Calculated properties

At the DFT-r2SCAN level, ordered Zr3Mo0.5W1.5 [#38] shows a mean distance from Mo to its 8 nearest neighbours of 2.888 Å.